Simulation summary

According to DFT (PBE), NaCl-type scandium monosulphide has a near-Fermi-level density of states (DOS, window half-width ≈ 0.2 eV) of 0.509 states/eV per atom, a mean Fermi velocity ⟨vF⟩ of 7.490 10⁵ m/s, an orientationally averaged unscreened plasma frequency of 6.772 eV and a direction-averaged ρλ of 8.478 10⁻¹⁶ Ω m².
At the AM05 level, α-hafnium metal (+1% isotropic strain within the (0001) plane) shows a near-Fermi-level density of states (DOS, window half-width ≈ 0.2 eV) of 0.776 states/eV per atom, a mean Fermi velocity ⟨vF⟩ of 4.049 10⁵ m/s, a total energy per atom referenced to zero strain of 2.808 meV atom⁻¹ and a mean in-plane stress (negative in compression) of 2.141 GPa.
According to DFT (PBEsol), AgIn (space group P3m1) (remark: doubtful) has a near-Fermi-level density of states (DOS, window half-width ≈ 0.2 eV) of 0.322 states/eV per atom and a mean Fermi velocity ⟨vF⟩ of 10.19 10⁵ m/s.
According to DFT (PBEsol), C2TaZr (space group P4/mmm) has a near-Fermi-level density of states (DOS, window half-width ≈ 0.2 eV) of 0.285 states/eV per atom, a mean Fermi velocity ⟨vF⟩ of 7.496 10⁵ m/s, a VRH shear modulus G of 212.2 GPa, a Young's modulus (Voigt–Reuss–Hill average) of 511.4 GPa, an elastic constant C11 of 549.7 GPa and an elastic constant C12 of 198.4 GPa.
According to r²SCAN+rVV10, Pb (space group Fm-3m) has a near-Fermi-level density of states (DOS, window half-width ≈ 0.2 eV) of 0.477 states/eV per atom and a mean Fermi velocity ⟨vF⟩ of 14.81 10⁵ m/s.
At the WC level, CHfW (space group P3m1) shows a near-Fermi-level density of states (DOS, window half-width ≈ 0.2 eV) of 0.360 states/eV per atom and a mean Fermi velocity ⟨vF⟩ of 2.253 10⁵ m/s.
According to r2SCAN meta-GGA, AgAl4 (space group I4/mmm) (in the CuAl4 lattice) has a near-Fermi-level density of states (DOS, window half-width ≈ 0.2 eV) of 0.287 states/eV per atom, an orientationally averaged unscreened plasma frequency of 8.805 eV, a Drude plasma frequency for light polarized in the basal plane of 9.582 eV, a direction-averaged ρλ of 7.931 10⁻¹⁶ Ω m² and an ab-plane ρ × λ of 6.902 10⁻¹⁶ Ω m².
According to DFT (PBEsol), Ti2NbVN4 (space group Cmmm) has a near-Fermi-level density of states (DOS, window half-width ≈ 0.2 eV) of 0.490 states/eV per atom, a VRH shear modulus G of 185.3 GPa, a Young's modulus (Voigt–Reuss–Hill average) of 465.1 GPa, a νH of 0.255, a polycrystalline longitudinal sound velocity of 9.289 km s⁻¹ and a transverse elastic wave velocity in the polycrystal of 5.325 km s⁻¹.
At the r²SCAN+SOC level, AuGeLa (space group P6_3mc) (uniaxial strain ∥ [0001]: +0.8%) (remark: doubtful) shows a near-Fermi-level density of states (DOS, window half-width ≈ 0.2 eV) of 0.221 states/eV per atom.
At the DFT (PBE) level, Ga2Y (space group P6/mmm) shows a near-Fermi-level density of states (DOS, window half-width ≈ 0.2 eV) of 0.416 states/eV per atom and a mean Fermi velocity ⟨vF⟩ of 6.327 10⁵ m/s.
According to PW91, scandium trialuminide (ScAl3) (space group Pm-3m) (in the RhAl3 lattice) has a near-Fermi-level density of states (DOS, window half-width ≈ 0.2 eV) of 0.263 states/eV per atom, a VRH shear modulus G of 111.4 GPa, a Young's modulus (Voigt–Reuss–Hill average) of 271.6 GPa, an elastic constant C11 of 291.5 GPa, an elastic constant C12 of 96.14 GPa and an elastic constant C44 of 121.6 GPa. Experimentally, unstrained ScAl3 (L1_2, Pm-3m) has a shear modulus of 68 GPa (298 K) and a Young's modulus of 166 GPa (298 K).
According to r2SCAN meta-GGA, L12 zirconium trialuminide (space group Pm-3m) has a near-Fermi-level density of states (DOS, window half-width ≈ 0.2 eV) of 0.424 states/eV per atom and a mean Fermi velocity ⟨vF⟩ of 7.552 10⁵ m/s.
According to DFT (PBE), AlCTi3 (space group Pm-3m) has a near-Fermi-level density of states (DOS, window half-width ≈ 0.2 eV) of 0.601 states/eV per atom.
According to WC, BeAu (space group Pm-3m) has a near-Fermi-level density of states (DOS, window half-width ≈ 0.2 eV) of 0.233 states/eV per atom and a mean Fermi velocity ⟨vF⟩ of 13.19 10⁵ m/s.
At the r2SCAN meta-GGA level, cubic lutetium dihydride (under biaxial strain of +2.25% in the (001) plane, other dimensions fixed) shows a near-Fermi-level density of states (DOS, window half-width ≈ 0.2 eV) of 0.187 states/eV per atom, a mean Fermi velocity ⟨vF⟩ of 7.563 10⁵ m/s, an orientationally averaged unscreened plasma frequency of 5.145 eV, a Drude plasma frequency for light polarized in the basal plane of 5.162 eV, a free-carrier plasma energy in the c direction of 5.113 eV and a direction-averaged ρλ of 14.36 10⁻¹⁶ Ω m².
According to optB88-vdW, AlTa (space group P4/mmm) has a near-Fermi-level density of states (DOS, window half-width ≈ 0.2 eV) of 0.383 states/eV per atom, a mean Fermi velocity ⟨vF⟩ of 5.969 10⁵ m/s, an orientationally averaged unscreened plasma frequency of 5.279 eV, a Drude plasma frequency for light polarized in the basal plane of 4.691 eV, a free-carrier plasma energy in the c direction of 6.292 eV and a direction-averaged ρλ of 12.96 10⁻¹⁶ Ω m².
According to DFT-LDA, Ag2AuIn (space group P3m1) has a near-Fermi-level density of states (DOS, window half-width ≈ 0.2 eV) of 0.217 states/eV per atom and a mean Fermi velocity ⟨vF⟩ of 11.23 10⁵ m/s.
According to DFT (PBEsol), SrNi2Ge2 (space group I4/mmm) has a near-Fermi-level density of states (DOS, window half-width ≈ 0.2 eV) of 0.633 states/eV per atom, a VRH shear modulus G of 40.60 GPa, a Young's modulus (Voigt–Reuss–Hill average) of 104.3 GPa, an elastic constant C11 of 168.6 GPa, an elastic constant C12 of 34.99 GPa and an elastic constant C13 of 56.10 GPa.
According to WC, cubic AuBiCa has a near-Fermi-level density of states (DOS, window half-width ≈ 0.2 eV) of 0.126 states/eV per atom.
According to r2SCAN meta-GGA, MoN2Ti (space group R3m) has a near-Fermi-level density of states (DOS, window half-width ≈ 0.2 eV) of 0.572 states/eV per atom and a mean Fermi velocity ⟨vF⟩ of 2.614 10⁵ m/s.
According to r2SCAN meta-GGA, cobalt monoaluminide (CoAl) (space group Pm-3m) (in the RuAl lattice) has a near-Fermi-level density of states (DOS, window half-width ≈ 0.2 eV) of 0.573 states/eV per atom, a mean Fermi velocity ⟨vF⟩ of 4.196 10⁵ m/s, a spin polarisation in the vicinity of the Fermi level of 39.72 %, a largest atomic spin magnetic moment of 0.528 μB, an orientationally averaged unscreened plasma frequency of 4.939 eV and a direction-averaged ρλ of 9.910 10⁻¹⁶ Ω m².
According to DFT (PBE), CoTa2 (space group I4/mcm) (in the Ta2Si lattice) has a near-Fermi-level density of states (DOS, window half-width ≈ 0.2 eV) of 0.950 states/eV per atom.
At the DFT-LDA level, rhombohedral elemental antimony (space group R-3m) (under 2 GPa) (remark: doubtful) shows a near-Fermi-level density of states (DOS, window half-width ≈ 0.2 eV) of 0.086 states/eV per atom.
According to DFT-LDA, Mo3W (space group P2/m) has a near-Fermi-level density of states (DOS, window half-width ≈ 0.2 eV) of 0.584 states/eV per atom and a mean Fermi velocity ⟨vF⟩ of 7.341 10⁵ m/s.